DFT results

r²SCAN+rVV10 predicts that a (11-20)-oriented surface of CrMoN4Ta2 (space group P-6m2) (7.1 Å thick layer) has a calculated band gap of 0.0 eV. rVV10 gives a 2D sheet of STeW (space group R3m) (N = 4 layers) (remark: doubtful) an ionization energy of 3.6 eV. optB88-vdW gives a 2D sheet of BrPoRh (space group C2/m) (N = 2 layers) a calculated smallest direct gap of 0.793 eV. SevenNet-0 (machine-learned potential) predicts that the (001) surface of Pb2SeO4F2 (space group C2/c) (8.3 Å film) has a surface energy of 0.2 J/m². HISS gives At3KRb2 (space group P-3m1) a calculated band gap of 4.2 eV. vdW-DF3-opt2 gives Se(Te) (8-fold site) in Co2Te2Y7 (space group Imm2) (substituted fraction x = 1/6) a density of states within about 0.4 eV of the Fermi level of 0.923 states/eV per atom. HSE06 hybrid DFT gives In substituting for Zn in AuCu3Zn4 (space group P4/mmm) (1 in 16) (remark: doubtful: it relaxed to a cell whose proportions differ from the given one's by over 8%) a density of states within about 0.4 eV of the Fermi level of 0.204 states/eV per atom. r2SCAN meta-GGA gives Nb2O12Y5 (space group C2/m) a mean distance from Nb to its 6 nearest neighbours of 2.018 Å.